Simulation summary

r2SCAN meta-GGA run on rhombohedral BaTiO3 (space group R3m), Ti-site Mo (remark: the spin is unsure) finished: unpaired electrons (charge +2) = 0.0, unpaired electrons (charge +1) = 1, unpaired electrons (charge 0) = 2, unpaired electrons (charge -1) = 3, local moment on the Mo atom (charge +1, in its PAW sphere) = 0.72 μB, local moment on the Mo atom (charge 0, in its PAW sphere) = 1.38 μB